Simulation summary

An As_N center in β-Si3N4 (P63/m, #176) (N site, CN = 3 (Si), d_avg = 1.74 Å, M = 0 μB (q = -2), 1 μB (q = -3)) was studied in HSE06 (remark: it has rearranged away from the named sites; one charge is never the lowest (negative U); such barriers missed their lab check, and real ones can be far lower), where its classical electron capture barrier at charge -2 from the configuration coordinate diagram equals 0.11 eV and its ΔEb for e⁻ capture (Marcus), initial charge state -2 equals 0.07 eV.

the gas-phase dissociation SiMe3(nBu) → SiMe2(nBu) + CH3 was studied in ωB97M-V//ωB97X-D3(BJ) (remark: not checked against measurements), where its BDE at 0 K equals 4.04 eV.

Within HISS, N on O's site in amorphous In-Ga-Zn oxide (In:Ga:Zn = 1:1:2) (at an O site originally bonded to Ga at 1.92 Å, Zn at 1.94 Å, Zn at 2.03 Å, In at 2.20 Å, Fermi level at the conduction band minimum, against ½N2 and ½O2) (remark: a learned potential made the glass; not checked against measurements, and a related check on crystals missed; one site in one model) is found to have an energy of formation for charge state +1 of 6.65 eV and an energy of formation for charge state -1 of 3.66 eV.

polar orthorhombic (Pca21) HfO2 with Y on 12.5% of the cation sites and compensating vacancies on 3.12% of the O sites ((001) film, 0% biaxial strain, Hf28Y4O62 SQS cell, single domain, axis 1 = long axis, axis 3 ∥ P (fluorite reference)) was studied in r2SCAN+rVV10 (remark: not checked against measurements), where its d33,f along the film normal equals -1.86 pm/V.